Computed values

Within PBEsol, orthorhombic As2NiTe2Zn (space group Pmn21, No. 31) is found to have a lattice constant a of 4.357 Å, a lattice constant b of 12.42 Å, a lattice constant c of 5.420 Å, a density of 5.992 g/cm³, a mean distance to the nearest neighbour of 2.391 Å and a shortest distance between two atoms of 2.201 Å. A (010) slab of orthorhombic AsNb2P (space group Imm2, No. 44) (6.8 Å thick film) was studied in PBE (remark: doubtful: it includes the strain energy of another functional's geometry), where its surface energy equals 2.42 J/m². A neutral vacant nitrogen site (Va(N)) (site 1 of 2) in β-NNb2 (calculated in a cell of 27 atoms) was studied in PBEsol, where its density of states within about 0.4 eV of the Fermi level equals 0.522 states/eV per atom. Within PET-OMAD-S (machine-learned potential), a neutral vacant hafnium site (Va(Hf)) in trigonal HfN3TiZr (space group P3m1, No. 156) (24 atoms per supercell, pure elements as reference) is found to have a formation energy of 3.32 eV. An isolated sheet of Te2W was studied in PBE, where its electron affinity equals 3.59 eV. Within LDA, trigonal Ni2Pd (space group P-3m1, No. 164) is found to have a density of states within about 0.4 eV of the Fermi level of 1.530 states/eV per atom, a spin polarisation near the Fermi level of -61.76 % and a largest spin moment on one atom of 0.731 μB. Within HSE06@PBE, a (001) slab of monoclinic BiGaO3 (space group C2/m, No. 12) (6.9 Å thick film) is found to have a calculated band gap of 3.72 eV. The (110) surface of B2 TiRu (space group Pm-3m) (6.5 Å film) was studied in PBE, where its work function equals 4.56 eV.